Calculated properties

ZrTi2PdNi3P4 in Pm, +3% biaxial strain in the (001) plane, other dimensions held | DFT (PBEsol) | near-Fermi-level density of states (DOS, window half-width ≈ 0.4 eV) 0.480 states/eV per atom | energy relative to the unstrained structure 26.95 meV per atom | mean biaxial stress (tension positive) 9.829 GPa
Er1 F1 O1 in Cmme | DFT (PBEsol) | V/N 11.3 A^3/atom
F4 H1 Li5 in R3̄m, +1.5% biaxial strain parallel to (0001) | SG4 | m_e* 0.73 mₑ
Nb7 Ti1 in I4/mmm | r2SCAN meta-GGA | elastic stiffness constant C33 225.0 GPa | elastic stiffness constant C44 9.78 GPa | ν_H 0.438 | polycrystalline longitudinal sound velocity 4.883 km s⁻¹ | v_t (polycrystal) 1.623 km s⁻¹ | θ_D^el 210.1 K
Co2 Gd3 Zn1 in P4/mmm | DFT (PBEsol) (remark: doubtful) | lowest zone-center optical phonon frequency (negative if imaginary) 43.64 cm⁻¹
Cs1 F6 Ga1 Hg1 in P312, sheared by +4.5% between the [112̄0] and [11̄00] axes | r2SCAN meta-GGA | m_e* 0.79 mₑ
Ta5Te2 in I4/mmm | rev-vdW-DF2 | E_form -0.17 eV atom⁻¹
Cl1 H1 Mg1 in P6₃/mmc, +1.5% biaxial strain parallel to (112̄0) | vdW-DF-cx | calculated E_g^dir 3.106 eV
Ca2SiTe4 in P21/m | HSE06 hybrid DFT | mass density 4.552 g cm⁻³ | average nearest-neighbor distance ⟨d_NN⟩ 2.698 Å | lattice parameter along the a axis 7.318 Å | cell parameter along the b axis 7.579 Å | c-axis lattice parameter 8.505 Å | lattice angle β of the conventional cell 106.9 °
Ti5Fe3 in Cmmm | r2SCAN meta-GGA | V/N 13.6 A^3/atom
Li1 Pt6 Ti1 in P4/mmm | PET-OMat-S (machine-learned potential) (remark: without LO-TO splitting) | ω_max(Γ) 366 cm⁻¹
RbCaH3 in Pm-3m, +2.4% biaxial strain in the (001) plane | PBEsol+D3(BJ) | energy relative to the unstrained structure 4.017 meV per atom | mean biaxial stress (tension positive) 1.478 GPa
LiMgPtSb in F-43m | HSE06 hybrid DFT | calculated band-gap energy 0.00 eV
Mo1 Ta5 in P3̄m1 | BEEF-vdW | calculated band-gap energy 0.00 eV
Ca3 Ge1 O5 in P4̄3m, -1.5% biaxial strain parallel to (001) | SevenNet-l3i5+D3(BJ) (machine-learned potential) | V/N 14.2 A^3/atom
C4 O2 S4 in P2₁/c, external pressure of 0.5 GPa | HSE06+D3 | maximum distance from O to its first-shell neighbors 1.210 Å | volume change -5.742 %